{"formula": "Al(111)/B-ended ScB₂(0001) interface", "xc": "r2SCAN+rVV10", "work of separation [J/m²]": 3.74, "work of adhesion (at most twice the metal's surface energy) [J/m²]": 2.06, "contact angle [degrees]": 0, "spacing [Å]": 1.91}
{"formula": "Pm-3m LaCd(110) on Ia-3 Dy2O3(110)", "xc": "r2SCAN+rVV10", "remark": "this method failed a lab check: work of separation", "work of separation [J/m²]": 2.02}
{"formula": "I4̄2d AgInSe₂(103)/I4̄2d AgGaTe₂(103) stack, lattice match 3", "xc": "r2SCAN+rVV10", "work of separation [J/m²]": 1.12, "shortest distance across [Å]": 2.43, "interface dipole [eV]": -0.13}
{"formula": "I222 Ag2BaSnS4(001) on F-43m InSb(110)", "xc": "r2SCAN+rVV10", "work of separation [J/m²]": 0.30, "shortest distance across [Å]": 2.88, "interface dipole [eV]": 0.31}
{"formula": "Fm3̄m MgO(100)/P4̄2₁m BaTe₃(001) stack", "xc": "r2SCAN+rVV10", "work of separation [J/m²]": 0.24, "shortest distance across [Å]": 3.03, "interface dipole [eV]": -0.56}
{"formula": "Pmc2₁ ScAlN₂(110) [wurtzite (10-10)]/R3̄m KErS₂(101̄4) stack", "xc": "r2SCAN+rVV10", "work of separation [J/m²]": 0.97, "shortest distance across [Å]": 2.23, "interface dipole [eV]": -0.10}
{"formula": "R3̄m SnSb₂Te₄(0001)/R3̄m La₂GeI₂(0001) stack", "xc": "r2SCAN+rVV10", "work of separation [J/m²]": 0.24, "shortest distance across [Å]": 4.14, "interface dipole [eV]": 0.15}
{"formula": "Pnma Cr₃C(001)/Pbcn W₂C(111) stack", "xc": "r2SCAN+rVV10", "work of separation [J/m²]": 5.50, "shortest distance across [Å]": 1.97, "contact potential [eV]": 0.08}
{"formula": "Im-3m Ra(100) on I4/mmm ZrAl3(001)", "xc": "r2SCAN+rVV10", "work of separation [J/m²]": 1.10, "shortest distance across [Å]": 3.25, "contact potential [eV]": -1.96}
{"formula": "Ru(0001) on Ni2B(101) (CuAl2 structure)", "xc": "r2SCAN+rVV10", "work of separation [J/m²]": 4.84, "work of adhesion (at most twice the metal's surface energy) [J/m²]": 4.84, "contact angle [degrees]": 60, "spacing [Å]": 1.84}
{"formula": "Ca(111)/LaScO₃(100) interface", "xc": "r2SCAN+rVV10", "remark": "this method failed a lab check: a work of adhesion's change between two substrates", "work of separation [J/m²]": 1.25, "work of adhesion (at most twice the metal's surface energy) [J/m²]": 1.12, "contact angle [degrees]": 0}
{"formula": "P63/mmc CrSb(10-10) on P-6m2 NbN(10-11)", "xc": "r2SCAN+rVV10", "work of separation [J/m²]": 2.43, "shortest distance across [Å]": 2.80, "contact potential [eV]": 1.41}